Calculated properties

r2SCAN+rVV10 run on monoclinic C7H5ONS (space group P2_1) finished: electric field gradient V_zz at O = 14.8 ×10²¹ V/m², O quadrupolar asymmetry parameter η_Q = 0.36, O NQCC (absolute value) = 9.19 MHz, highest pure quadrupole resonance frequency of oxygen = 2.69 MHz, electric field gradient V_zz at N = -6.17 ×10²¹ V/m², N quadrupolar asymmetry parameter η_Q = 0.34
r2SCAN+rVV10 run on orthorhombic K2PbInBr5 (space group Cmc2_1) finished: electric field gradient V_zz at Pb = -7.83 ×10²¹ V/m², Pb quadrupolar asymmetry parameter η_Q = 0.34, electric field gradient V_zz at In = 4.42 ×10²¹ V/m², In quadrupolar asymmetry parameter η_Q = 0.38, In NQCC (absolute value) = 82.5 MHz, highest pure quadrupole resonance frequency of indium = 13.6 MHz